DFT results

formula, space group, system, method, remark, result
"hydroxylated α-cristobalite SiO2(101) (single silanols, 4.9 OH/nm²)", -, "band of the antisymmetric C-H stretch of CH3 bonded to N (the lower in wavenumber of 2 such; 3 modes per cell) at the reacting site after the step O-Hf(C5H5)(NMe2)2* → O-HfH(C5H5)(NMe2)* + MeN=CH2 (earlier: HfCp(NMe2)3 binds at O-H and loses NMe2 as HNMe2), 1.6 nm² cell", rev-vdW-DF2, such values missed their lab check in r2SCAN+rVV10; the product may have lower forms, intensity-weighted band center in the harmonic approximation 2949 cm⁻¹
otherwise hydrogen-saturated 2×1 silicon (001) surface, -, "band of the rock of GeH3 bonded to Ge (4 modes per cell) at the reacting site after the step Ge2H6(g) → GeH3* + GeH3* (at the two atoms of one dimer (bare Ge and bare Ge)), 2.4 nm² cell", rev-vdW-DF2, the product may have lower forms, intensity-weighted band center in the harmonic approximation 439 cm⁻¹
"HfO2(-111) (monoclinic, hydroxylated, terminal OH 2.3/nm², bridging OH 2.3/nm²)", -, "band of the O-H stretch of OH bonded to Hf (one mode per cell) at the reacting site before the step O-H* + HfBr4 → O-HfBr3* + HBr, 1.3 nm² cell", GGA-PBEsol, such values missed their lab check in r2SCAN+rVV10, harmonic normal-mode frequency 3704 cm⁻¹
beta-Si3N4, P63/m, "B on Si's site, charge -1, Cs symmetry, local vibrational mode: the 2nd highest of 3, mostly of atoms other than the defect's B, in a phonon gap", PBEsol at r2SCAN's lattice, "its lab check passed, but had no case like this", mode frequency (harmonic) 794 cm⁻¹